compound & case & method & remark & result \\
\hline
gaseous B(OiPr)2 & name: diisopropoxoboron & ωB97M-V//ωB97X-D3(BJ) & - & B 2s character of the vertically ionized orbital 34 %; B 2p character of the vertically ionized orbital 33 %; O 2p character of the vertically ionized orbital 20 %; contribution from outside the free atoms' occupied shells to the orbital emptied by vertical ionisation 9 %; root-mean-square (RMS) radius of the orbital from which the electron is removed in vertical ionization 1.5 Å \\
gaseous BCl & name: boron monochloride & ωB97M-V//ωB97X-D3(BJ) & - & B 2s character of the vertically ionized orbital 62 %; B 2p character of the vertically ionized orbital 22 %; Cl 3p character of the vertically ionized orbital 12 %; contribution from outside the free atoms' occupied shells to the orbital emptied by vertical ionisation 5 %; root-mean-square (RMS) radius of the orbital from which the electron is removed in vertical ionization 1.4 Å \\
gaseous BCl(OMe) & name: chloro(methoxo)boron & ωB97M-V//ωB97X-D3(BJ) & - & B 2s character of the vertically ionized orbital 33 %; B 2p character of the vertically ionized orbital 32 %; Cl 3p character of the vertically ionized orbital 16 %; O 2p character of the vertically ionized orbital 9 %; contribution from outside the free atoms' occupied shells to the orbital emptied by vertical ionisation 10 %; root-mean-square (RMS) radius of the orbital from which the electron is removed in vertical ionization 1.5 Å \\
gaseous BF & name: boron monofluoride & ωB97M-V//ωB97X-D3(BJ) & - & B 2s character of the vertically ionized orbital 76 %; B 2p character of the vertically ionized orbital 15 %; F 2p character of the vertically ionized orbital 4 %; root-mean-square (RMS) radius of the orbital from which the electron is removed in vertical ionization 1.2 Å \\
gaseous B(OEt) & name: ethoxoboron & ωB97M-V//ωB97X-D3(BJ) & - & B 2s character of the vertically ionized orbital 66 %; B 2p character of the vertically ionized orbital 23 %; root-mean-square (RMS) radius of the orbital from which the electron is removed in vertical ionization 1.3 Å \\
gaseous BCl(NMe3) & name: chloro(trimethylamine)boron & ωB97M-V//ωB97X-D3(BJ) & - & B 2s character of the vertically ionized orbital 42 %; B 2p character of the vertically ionized orbital 33 %; Cl 3p character of the vertically ionized orbital 9 %; contribution from outside the free atoms' occupied shells to the orbital emptied by vertical ionisation 5 %; root-mean-square (RMS) radius of the orbital from which the electron is removed in vertical ionization 1.6 Å \\
gaseous BCl(OEt) & name: chloro(ethoxo)boron & ωB97M-V//ωB97X-D3(BJ) & - & B 2s character of the vertically ionized orbital 33 %; B 2p character of the vertically ionized orbital 32 %; Cl 3p character of the vertically ionized orbital 16 %; O 2p character of the vertically ionized orbital 9 %; contribution from outside the free atoms' occupied shells to the orbital emptied by vertical ionisation 10 %; root-mean-square (RMS) radius of the orbital from which the electron is removed in vertical ionization 1.5 Å \\
gaseous BCl(PH3) & name: chloro(phosphine)boron & ωB97M-V//ωB97X-D3(BJ) & a ground state's spin is unsure & B 2s character of the vertically ionized orbital 40 %; P 3p character of the vertically ionized orbital 21 %; B 2p character of the vertically ionized orbital 16 %; P 3s character of the vertically ionized orbital 7 %; Cl 3p character of the vertically ionized orbital 7 %; H 1s character of the vertically ionized orbital 5 % \\
gaseous B(OH)2 & name: dihydroxoboron & ωB97M-V//ωB97X-D3(BJ) & - & B 2s character of the vertically ionized orbital 38 %; B 2p character of the vertically ionized orbital 30 %; O 2p character of the vertically ionized orbital 22 %; contribution from outside the free atoms' occupied shells to the orbital emptied by vertical ionisation 10 %; root-mean-square (RMS) radius of the orbital from which the electron is removed in vertical ionization 1.4 Å \\